| formula | case | theory | remark | result |
|---|---|---|---|---|
| free-standing (011) slab of polar orthorhombic (Pca21) ZrO2 with 8 cation layers | bulk P along [001], HCl surface density of 3 per 38 Å² on each of the two faces | one-shot HSE06 on r2SCAN+rVV10 orbitals and geometries | not checked against measurements; includes the effect of the field from its faces' net charge; the bare film is only metastable; it may have no barrier to the lower form; only metastable | average adsorption energy E_ads per HCl molecule, referenced to the clean slab (negative if favourable) -1.252 eV |
| free-standing (001) slab of polar orthorhombic (Pca21) Hf0.5Zr0.5O2 with 6 cation layers | polar axis [001], Hf planes alternating with Zr planes, adsorbed Cl⁻ (positive face) and H⁺ (negative face), each at a coverage of 1 per 26 Å² | one-shot HSE06 on r2SCAN+rVV10 orbitals and geometries | not checked against measurements; rough, as the bare film leaves this phase | E_ads per charge pair put on the faces of the bare film by taking up HCl (negative if favourable) -0.695 eV |
| free-standing (011) slab of polar orthorhombic (Pca21) HfO2 with 8 cation layers | polar axis along c, under +1.5% biaxial strain, 1 OH⁻ adsorbed on the positive surface and 1 H⁺ on the negative surface per 38 Å² cell | r2SCAN on r2SCAN+rVV10 geometries | not checked against measurements; the bare film is only metastable | E_ads per charge pair put on the faces of the bare film by taking up H2O (negative if favourable) -2.703 eV |